Relaxed structures from a DFT study of these cases:
- HfCl4 adsorbed on a full inhibitor layer of 1-hexene (bound by BuCHCH2 → C6H11* + ½ H2; 2.7 per nm²) on bare Cu(111)
- the reaction HfCl4 → HfCl3* + Cl* at a full inhibitor layer of 1-hexene (bound by BuCHCH2 → C6H11* + ½ H2; 2.7 per nm²) on bare Cu(111)
- HfCl4 adsorbed on a full inhibitor layer of 1-hexene (bound by BuCHCH2 → C6H11* + ½ H2; 2.7 per nm²), less one molecule per cell, on bare Cu(111)
- the reaction HfCl4 → HfCl3* + Cl* at a full inhibitor layer of 1-hexene (bound by BuCHCH2 → C6H11* + ½ H2; 2.7 per nm²), less one molecule per cell, on bare Cu(111)

They can include metastable forms and reference structures, such as a clean host or a free molecule. Learned potentials proposed many of the starting structures, and made any amorphous part.

A slab (C18Cu108H33), relaxed in r2SCAN+rVV10 with the first 54 atoms held:
159
Lattice="13.0813 0 0 -6.5407 11.3288 0 0 0 25" pbc="T T F"
Cu 2.907 0 6
Cu 7.267 0 6
Cu 11.628 0 6
Cu 0.727 1.259 6
Cu 5.087 1.259 6
Cu 9.448 1.259 6
Cu -1.454 2.518 6
Cu 2.907 2.518 6
Cu 7.267 2.518 6
Cu 0.727 3.776 6
Cu 5.087 3.776 6
Cu 9.448 3.776 6
Cu -1.454 5.035 6
Cu 2.907 5.035 6
Cu 7.267 5.035 6
Cu -3.634 6.294 6
Cu 0.727 6.294 6
Cu 5.087 6.294 6
Cu -1.454 7.553 6
Cu 2.907 7.553 6
Cu 7.267 7.553 6
Cu -3.634 8.811 6
Cu 0.727 8.811 6
Cu 5.087 8.811 6
Cu -5.814 10.07 6
Cu -1.453 10.07 6
Cu 2.907 10.07 6
Cu 1.454 0 8.056
Cu 5.814 0 8.056
Cu 10.174 0 8.056
Cu -0.727 1.259 8.056
Cu 3.634 1.259 8.056
Cu 7.994 1.259 8.056
Cu 1.454 2.518 8.056
Cu 5.814 2.518 8.056
Cu 10.174 2.518 8.056
Cu -0.727 3.776 8.056
Cu 3.634 3.776 8.056
Cu 7.994 3.776 8.056
Cu -2.907 5.035 8.056
Cu 1.454 5.035 8.056
Cu 5.814 5.035 8.056
Cu -0.727 6.294 8.056
Cu 3.634 6.294 8.056
Cu 7.994 6.294 8.056
Cu -2.907 7.553 8.056
Cu 1.454 7.553 8.056
Cu 5.814 7.553 8.056
Cu -5.087 8.811 8.056
Cu -0.727 8.811 8.056
Cu 3.634 8.811 8.056
Cu -2.907 10.07 8.056
Cu 1.454 10.07 8.056
Cu 5.814 10.07 8.056
Cu 2.171 1.244 10.088
Cu 6.533 1.244 10.082
Cu 10.906 1.246 10.08
Cu -0.014 2.509 10.078
Cu 4.352 2.504 10.085
Cu 8.72 2.52 10.113
Cu 2.17 3.76 10.086
Cu 6.536 3.776 10.107
Cu 10.865 3.765 10.121
Cu -0.01 5.02 10.083
Cu 4.353 5.02 10.081
Cu -2.182 6.28 10.08
Cu 2.169 6.283 10.083
Cu 6.543 6.261 10.091
Cu 4.362 7.543 10.075
Cu -4.359 7.554 10.101
Cu 0.006 7.56 10.12
Cu -2.207 8.794 10.106
Cu 6.546 8.818 10.116
Cu 0.002 10.031 10.11
Cu 4.335 10.063 10.108
Cu -2.191 11.31 10.079
Cu 2.172 11.307 10.094
Cu 6.551 11.296 10.114
Cu 8.7 5.003 10.163
Cu 2.168 8.824 10.175
Cu -4.376 10.04 10.163
Cu 2.912 0.035 12.109
Cu 11.639 0.01 12.115
Cu 9.467 1.242 12.074
Cu 0.727 1.284 12.106
Cu 5.067 1.253 12.128
Cu -1.431 2.501 12.125
Cu 2.896 2.515 12.139
Cu 7.245 2.475 12.09
Cu 5.043 3.75 12.109
Cu 0.725 3.76 12.124
Cu -1.442 5.018 12.11
Cu 2.897 5.003 12.118
Cu -3.611 6.299 12.092
Cu 0.724 6.256 12.111
Cu 5.06 6.268 12.106
Cu -1.448 7.52 12.112
Cu 2.93 7.497 12.099
Cu 7.252 7.508 12.066
Cu 5.067 8.783 12.092
Cu -1.477 10.07 12.082
Cu 0.69 11.324 12.088
Cu 7.214 5.036 12.248
Cu 9.488 3.737 12.307
Cu -3.606 8.775 12.273
Cu 0.706 8.756 12.311
Cu 2.947 10.105 12.26
Cu 7.224 10.079 12.292
H 7.646 2.739 14.268
C 8.12 3.727 14.312
C 7.239 4.85 14.298
H 0.701 5.972 14.319
C -3.751 8.897 14.327
C 1.374 10.031 14.311
C 2.737 10.449 14.297
H 0.616 10.822 14.257
H 2.71 7.526 14.385
C 7.025 9.943 14.438
C -4.66 10.002 14.362
H -4.211 10.999 14.368
H 9.451 0.169 14.525
C 9.516 3.753 14.452
H 6.774 7.803 14.487
C 0.906 8.719 14.473
H 6.209 4.65 14.583
H -3.197 5.877 14.569
H 5.28 8.69 14.593
H 9.984 2.791 14.656
H 7.627 5.783 14.699
H -4.123 7.944 14.693
H -0.149 8.614 14.722
H -2.739 9.116 14.659
H 3.469 9.782 14.746
H 6.525 10.885 14.657
H -1.799 4.888 14.91
C 6.325 8.703 14.93
H 2.947 5.111 15.011
C 1.824 7.662 15.033
C 10.2 4.949 15.068
C 1.168 6.312 15.261
C 2.145 5.254 15.743
H 1.654 4.289 15.88
H 0.34 6.428 15.969
H 2.231 8.026 15.991
H 6.129 6.426 16.549
C 6.358 8.582 16.457
C 9.896 5.057 16.57
H 4.609 7.311 16.615
H 8.81 5.055 16.708
H 2.605 5.541 16.693
H -2.94 7.208 16.709
H 7.401 8.588 16.791
C 5.65 7.325 16.945
H 5.889 9.472 16.891
H 10.271 4.159 17.071
H -1.496 6.294 17.139
C -2.585 6.302 17.207
H 5.661 7.257 18.035
H -2.852 6.376 18.263

A slab (C18Cl4Cu108H33Hf), relaxed in r2SCAN+rVV10 with the first 54 atoms held:
164
Lattice="13.0813 0 0 -6.5407 11.3288 0 0 0 25" pbc="T T F"
Cu 2.907 0 6
Cu 7.267 0 6
Cu 11.628 0 6
Cu 0.727 1.259 6
Cu 5.087 1.259 6
Cu 9.448 1.259 6
Cu -1.454 2.518 6
Cu 2.907 2.518 6
Cu 7.267 2.518 6
Cu 0.727 3.776 6
Cu 5.087 3.776 6
Cu 9.448 3.776 6
Cu -1.454 5.035 6
Cu 2.907 5.035 6
Cu 7.267 5.035 6
Cu -3.634 6.294 6
Cu 0.727 6.294 6
Cu 5.087 6.294 6
Cu -1.454 7.553 6
Cu 2.907 7.553 6
Cu 7.267 7.553 6
Cu -3.634 8.811 6
Cu 0.727 8.811 6
Cu 5.087 8.811 6
Cu -5.814 10.07 6
Cu -1.453 10.07 6
Cu 2.907 10.07 6
Cu 1.454 0 8.056
Cu 5.814 0 8.056
Cu 10.174 0 8.056
Cu -0.727 1.259 8.056
Cu 3.634 1.259 8.056
Cu 7.994 1.259 8.056
Cu 1.454 2.518 8.056
Cu 5.814 2.518 8.056
Cu 10.174 2.518 8.056
Cu -0.727 3.776 8.056
Cu 3.634 3.776 8.056
Cu 7.994 3.776 8.056
Cu -2.907 5.035 8.056
Cu 1.454 5.035 8.056
Cu 5.814 5.035 8.056
Cu -0.727 6.294 8.056
Cu 3.634 6.294 8.056
Cu 7.994 6.294 8.056
Cu -2.907 7.553 8.056
Cu 1.454 7.553 8.056
Cu 5.814 7.553 8.056
Cu -5.087 8.811 8.056
Cu -0.727 8.811 8.056
Cu 3.634 8.811 8.056
Cu -2.907 10.07 8.056
Cu 1.454 10.07 8.056
Cu 5.814 10.07 8.056
Cu -0.023 2.501 10.05
Cu 2.164 1.249 10.089
Cu 6.54 1.236 10.087
Cu 10.904 1.248 10.091
Cu 4.346 2.505 10.083
Cu 8.726 2.523 10.11
Cu 2.19 3.778 10.086
Cu 6.541 3.773 10.096
Cu 10.877 3.762 10.134
Cu -0.012 5.035 10.058
Cu 4.345 5.036 10.097
Cu 8.706 5.008 10.149
Cu -2.181 6.276 10.083
Cu 2.174 6.28 10.116
Cu 6.528 6.26 10.109
Cu -4.354 7.549 10.089
Cu 4.354 7.54 10.092
Cu 0.006 7.563 10.123
Cu -2.199 8.798 10.105
Cu 2.163 8.788 10.148
Cu 6.55 8.815 10.11
Cu 0.015 10.059 10.14
Cu 4.352 10.066 10.073
Cu -6.526 11.303 10.122
Cu -2.188 11.307 10.085
Cu 2.143 11.317 10.111
Cu -4.379 10.035 10.152
Cu 0.699 3.762 12.039
Cu 2.9 0.023 12.1
Cu 11.616 0.005 12.123
Cu 9.468 1.231 12.091
Cu 0.719 1.296 12.132
Cu 5.05 1.261 12.084
Cu 7.259 2.499 12.082
Cu 5.064 3.733 12.066
Cu -1.434 5.011 12.134
Cu -3.605 6.293 12.086
Cu 0.695 6.253 12.137
Cu 5.103 6.298 12.129
Cu -1.453 7.519 12.1
Cu 7.271 7.522 12.057
Cu 5.084 8.83 12.077
Cu -1.484 10.059 12.085
Cu 2.932 10.07 12.101
Cu 7.247 0.053 12.247
Cu -1.431 2.499 12.165
Cu 2.876 2.502 12.177
Cu 2.85 4.963 12.204
Cu 7.235 5.035 12.233
Cu 2.893 7.546 12.156
Cu 9.485 3.739 12.288
Cu -3.618 8.765 12.26
Cu 0.723 8.774 12.299
Cu 7.226 10.101 12.29
Cl 3.8 6.107 14.043
H -1.104 10.05 14.241
C 6.931 0.252 14.293
H 7.656 2.763 14.271
C 8.091 3.766 14.302
C 7.166 4.849 14.285
C -3.858 8.8 14.303
C -4.678 9.973 14.342
C -0.022 10.221 14.297
C 9.489 3.84 14.422
C 0.796 9.085 14.44
C 7.006 10.006 14.422
H -4.159 10.936 14.37
H 6.157 0.982 14.515
Hf 1.115 3.387 14.489
H 6.139 4.606 14.544
H -3.401 5.977 14.533
H 6.555 7.888 14.472
H 2.742 10.009 14.457
H -4.33 7.879 14.633
H 5.161 8.928 14.646
H 6.576 10.979 14.645
H 7.905 0.49 14.71
H 9.99 2.903 14.657
H -1.886 5.125 14.688
H 7.5 5.8 14.692
H 0.274 8.16 14.683
H -2.849 8.908 14.69
H 2.736 8.305 14.88
C 6.217 8.828 14.931
C 10.138 5.08 14.973
C 2.183 9.237 15.013
Cl 3.128 2.463 15.261
Cl -0.562 2.073 15.463
Cl 0.782 5.42 15.586
C 10.036 5.153 16.503
C 6.314 8.708 16.458
C 2.191 9.609 16.507
H 5.916 6.578 16.586
H -1.545 6.705 16.708
H -3.206 7.305 16.723
H 4.479 7.581 16.721
H 7.37 8.629 16.738
H 1.66 10.555 16.651
H 8.997 4.979 16.801
H 3.23 9.786 16.804
H -2.456 4.333 16.925
H 5.948 9.638 16.906
C 5.534 7.517 16.996
C -2.559 6.488 17.052
H 0.523 8.379 17.163
H 2.087 7.578 17.263
C 1.579 8.535 17.395
H -2.549 6.49 18.143
H 5.597 7.46 18.084
H 1.648 8.812 18.448

A slab (C18Cl4Cu108H33Hf), relaxed in r2SCAN+rVV10 with the first 54 atoms held:
164
Lattice="13.0813 0 0 -6.5407 11.3288 0 0 0 25" pbc="T T F"
Cu 2.907 0 6
Cu 7.267 0 6
Cu 11.628 0 6
Cu 0.727 1.259 6
Cu 5.087 1.259 6
Cu 9.448 1.259 6
Cu -1.454 2.518 6
Cu 2.907 2.518 6
Cu 7.267 2.518 6
Cu 0.727 3.776 6
Cu 5.087 3.776 6
Cu 9.448 3.776 6
Cu -1.454 5.035 6
Cu 2.907 5.035 6
Cu 7.267 5.035 6
Cu -3.634 6.294 6
Cu 0.727 6.294 6
Cu 5.087 6.294 6
Cu -1.454 7.553 6
Cu 2.907 7.553 6
Cu 7.267 7.553 6
Cu -3.634 8.811 6
Cu 0.727 8.811 6
Cu 5.087 8.811 6
Cu -5.814 10.07 6
Cu -1.453 10.07 6
Cu 2.907 10.07 6
Cu 1.454 0 8.056
Cu 5.814 0 8.056
Cu 10.174 0 8.056
Cu -0.727 1.259 8.056
Cu 3.634 1.259 8.056
Cu 7.994 1.259 8.056
Cu 1.454 2.518 8.056
Cu 5.814 2.518 8.056
Cu 10.174 2.518 8.056
Cu -0.727 3.776 8.056
Cu 3.634 3.776 8.056
Cu 7.994 3.776 8.056
Cu -2.907 5.035 8.056
Cu 1.454 5.035 8.056
Cu 5.814 5.035 8.056
Cu -0.727 6.294 8.056
Cu 3.634 6.294 8.056
Cu 7.994 6.294 8.056
Cu -2.907 7.553 8.056
Cu 1.454 7.553 8.056
Cu 5.814 7.553 8.056
Cu -5.087 8.811 8.056
Cu -0.727 8.811 8.056
Cu 3.634 8.811 8.056
Cu -2.907 10.07 8.056
Cu 1.454 10.07 8.056
Cu 5.814 10.07 8.056
Cu -0.024 2.499 10.044
Cu 2.162 1.25 10.084
Cu 6.539 1.235 10.083
Cu 10.903 1.247 10.09
Cu 4.344 2.503 10.08
Cu 8.726 2.522 10.105
Cu 2.19 3.777 10.081
Cu 6.54 3.771 10.092
Cu 10.878 3.76 10.13
Cu -0.013 5.034 10.052
Cu 4.345 5.036 10.093
Cu 8.703 5.007 10.148
Cu -2.181 6.274 10.077
Cu 2.172 6.28 10.112
Cu 6.528 6.26 10.105
Cu -4.354 7.546 10.083
Cu 4.353 7.539 10.088
Cu 0.008 7.564 10.119
Cu -2.201 8.795 10.099
Cu 2.165 8.786 10.144
Cu 6.55 8.814 10.107
Cu -4.381 10.034 10.147
Cu 0.014 10.06 10.134
Cu 4.351 10.065 10.069
Cu -2.188 11.307 10.078
Cu 2.141 11.318 10.109
Cu 6.553 11.3 10.12
Cu 0.698 3.761 12.027
Cu 2.899 0.023 12.087
Cu 11.615 0.005 12.121
Cu 9.467 1.234 12.087
Cu 0.715 1.295 12.123
Cu 5.05 1.261 12.083
Cu 7.26 2.496 12.074
Cu 5.061 3.734 12.058
Cu -1.435 5.011 12.13
Cu -3.602 6.291 12.08
Cu 0.692 6.254 12.132
Cu 5.105 6.296 12.126
Cu -1.452 7.52 12.091
Cu 7.274 7.522 12.051
Cu 5.086 8.832 12.069
Cu -1.491 10.055 12.071
Cu 2.929 10.074 12.093
Cu 7.239 0.051 12.247
Cu -1.432 2.501 12.166
Cu 2.874 2.502 12.178
Cu 2.85 4.964 12.192
Cu 7.227 5.035 12.23
Cu 2.892 7.552 12.157
Cu 9.481 3.745 12.279
Cu -3.627 8.766 12.252
Cu 0.726 8.784 12.288
Cu 7.229 10.102 12.294
Cl 3.744 6.183 14.025
H -1.114 10.04 14.218
C 6.87 0.291 14.288
H 7.548 2.812 14.252
C 7.994 3.81 14.288
C 7.081 4.899 14.287
C -3.918 8.836 14.285
C -4.741 10.012 14.338
C -0.038 10.247 14.284
C 9.395 3.867 14.408
C 0.813 9.136 14.43
C 6.948 10.045 14.443
H -4.221 10.974 14.36
H 6.069 0.995 14.497
Hf 1.022 3.407 14.484
H 6.049 4.667 14.534
H -3.451 6.003 14.521
H 6.502 7.928 14.489
H 2.724 10.129 14.481
H -4.387 7.916 14.624
H 7.831 0.562 14.714
H 9.88 2.924 14.653
H -1.964 5.114 14.732
H 7.424 5.849 14.687
H 0.318 8.195 14.668
H -2.91 8.95 14.677
H 5.106 8.965 14.666
H 6.514 11.018 14.66
H 2.774 8.417 14.875
C 6.161 8.865 14.948
C 10.051 5.096 14.979
C 2.188 9.327 15.017
Cl 3.041 2.484 15.238
Cl -0.667 2.114 15.466
Cl 0.715 5.459 15.555
C 9.893 5.177 16.504
C 6.261 8.743 16.475
C 2.165 9.669 16.517
H 5.887 6.61 16.602
H -3.215 7.338 16.695
H 4.438 7.597 16.732
H 1.614 10.602 16.671
H 8.834 5.061 16.759
H -1.604 6.625 16.804
H 7.318 8.674 16.754
H 3.195 9.858 16.837
H 10.418 4.326 16.949
H 5.886 9.669 16.925
C 5.492 7.544 17.011
C -2.652 6.483 17.076
H 0.505 8.405 17.126
H 2.077 7.618 17.221
C 1.556 8.566 17.373
H 5.552 7.488 18.099
H -2.721 6.497 18.165
H 1.613 8.817 18.433
